Calculated properties

| Crystal | Symmetry | Case | Method | Result |
|---|---|---|---|---|
| antiperovskite AlCLu3 | Pm-3m | - | r²SCAN | density of states N(E) averaged over approximately E_F ± 0.4 eV 0.229 states/eV per atom |
| C2Cr2NbTa | P3m1 | - | LDA | density of states N(E) averaged over approximately E_F ± 0.4 eV 0.523 states/eV per atom |
| Sr2Cu2AlGaN2 | P21/m | 2 + 2 superlattice | mBEEF | density of states N(E) averaged over approximately E_F ± 0.4 eV 0.270 states/eV per atom |
| CuRhZr2 | Cmmm | 2 + 2 superlattice | LDA | density of states N(E) averaged over approximately E_F ± 0.4 eV 0.891 states/eV per atom; maximum atom-resolved spin moment 0.001 μ_B |